{"formula": "TiCuAl2", "sg": "Cm", "case": "Hf substituting for Ti, 1 in 9", "xc": "r2SCAN+SOC", "DOS within ~0.4 eV of EF [states/eV per atom]": 0.594}
{"formula": "Mn2Fe5Co", "sg": "P-6m2", "xc": "DFT (PBEsol)", "remark": "without LO-TO splitting", "highest phonon wavenumber at q = 0 (without LO–TO splitting) [cm-1]": 326}